With HSE06, we obtain for a sheet of WSeTe (on the lattice of TiSeTe) a valence band maximum below the vacuum level of 5.39 eV.

Calculations on a sheet of CdCl2 (-0.8% biaxial strain in its plane) with PBEsol yield a valence band maximum below the vacuum level of 7.88 eV.

With PBEsol, we obtain for a freestanding sheet of MoS2 (+1.6% in-plane biaxial strain) a valence band maximum below the vacuum level of 5.92 eV.

With PBE, we obtain for a sheet of Sn2GeSe6 a valence band maximum below the vacuum level of 5.91 eV.

With vdW-DF-cx, we obtain for a freestanding sheet of ordered MoS0.5Se1.5 (remark: doubtful) a valence band maximum below the vacuum level of 5.41 eV.

With revPBE+D3, we obtain for a freestanding sheet of Bi2Se4Sr a valence band maximum below the vacuum level of 6.12 eV.

Calculations on a sheet of GeSb2Te4 with HSE06@PBE (remark: doubtful) yield a valence band maximum below the vacuum level of 4.61 eV.

With HSE06@PBE, we obtain for a freestanding sheet of ordered Mo0.25W0.75Se1.5Te0.5 (uniaxial ΔL/L_0 = +2% along the in-plane direction orthogonal to a shortest lattice vector) (remark: doubtful) a valence band maximum below the vacuum level of 4.93 eV.